First-principles data

* tetragonal aluminum tantalate (AlTaO4) (I4_1md): WC (remark: doubtful: it includes the strain energy of another functional's geometry) energy relative to the Pbcn structure 37.49 meV/atom
* anatase titanium dioxide: GFN1-xTB (tight binding) energy relative to the Pbcn structure 108.7 meV/atom